| Compound | Symmetry | Case | Theory | Remark | Result |
|---|---|---|---|---|---|
| RuGaO$_{3}$ | No. 13 | - | r2SCAN | - | E$_{form}$ -1.5 eV/atom |
| NiCoMnMo4B7N7S8Cl6 | P3 | - | r2SCAN+rVV10 | - | crystal density 3.51 g/cm³; energy relative to competing phases 37 meV per atom; cohesive energy per atom 5.41 eV/atom |
| SnFe$_{9}$ | No. 123 | - | r2SCAN | - | volume per atom 13 Å³ per atom |
| Mn$_{2}$Li$_{6}$ON$_{2}$S | No. 7 | (0 1 0) surface plane | r2SCAN | - | IP 2.6 eV |
| BeCo$_{2}$ | No. 62 | (2 1 0) surface plane | r2SCAN | - | WF 5.0 eV |
| WHfBaO$_{6}$ | No. 2 | - | r2SCAN | - | crystal density 6.78 g/cm³; cohesive energy per atom 6.83 eV/atom |
| FeMn$_{2}$S$_{3}$ | No. 139 | (1 0 5) surface plane | r2SCAN | perhaps lowered by a distortion | surface energy 0.8 J/m^2 |
| Pm$_{4}$TlSe$_{3}$ | No. 139 | - | r2SCAN+rVV10 | - | shear modulus of elasticity 41.4 GPa; modulus of elasticity 105 GPa |